DFT results

Crystal & Symmetry & System & Theory & Remark & Q (V_W mechanism, equilibrium, W-rich, from the most stable site) [eV] & C-rich equilibrium activation enthalpy of diffusion via V_W, with its most stable site as the zero of energy [eV] \\
\hline
tungsten carbide W$_2$C & P$\bar{3}$1m & solute Ge atoms, chemical-potential range limited by precipitation of the pure elements or by vacancies forming spontaneously, without other compounds as competing phases & RPBE on r2SCAN geometries & the same calculation in r2SCAN missed its lab check & 3.16 & 3.11 \\